Calculated properties

| formula | case | method | result |
|---|---|---|---|
| gaseous [RhCl(CO)2]2 | - | PBE0-D3(BJ) | Rh-Cl distance (centre to ligand) 2.384 Å; Rh-C distance (centre to ligand) 1.836 Å; intrinsic atomic orbital charge on the central Rh 0.38 e; Bader charge on the central Rh 0.60 e; distance between the two central atoms 3.503 Å |
| the reactant complex of the gas-phase silylation RhCl3 + SiH4 → Rh(SiH3)Cl2 + HCl | singlet | ωB97X-D3(BJ) | Rh-Cl distance (bond that the reaction breaks) 2.22 Å; Rh-Cl Mayer bond order (bond that the reaction breaks) 0.97; H-Si distance (bond that the reaction breaks) 1.88 Å; H-Si Mayer bond order (bond that the reaction breaks) 0.29; Rh-Si distance (bond that the reaction forms) 2.21 Å; Rh-Si Mayer bond order (bond that the reaction forms) 0.86 |